{"compound": "amorphous InGaZnO4", "system": "Zn atom (bonded to 4 O and 1 H; to 4 O without the defect; 1.90 Å from the defect) at an O vacancy holding one H (charge -1; as H on metal; the missing O was bonded to 1 In and 3 Zn; nearest metals In at 1.4 Å, Zn at 2.2 Å, Zn at 2.4 Å, Zn at 3.0 Å and In at 3.2 Å)", "method": "r2SCAN", "remark": "such values missed their lab check; a learned potential made the glass; metals trap two of the electrons, and in HSE06 such forms are almost never as stable as charge +1; includes a lasting rearrangement of the glass", "quadrupole coupling C_Q of ⁶⁷Zn [MHz]": -11.9, "field-gradient asymmetry η": 0.54}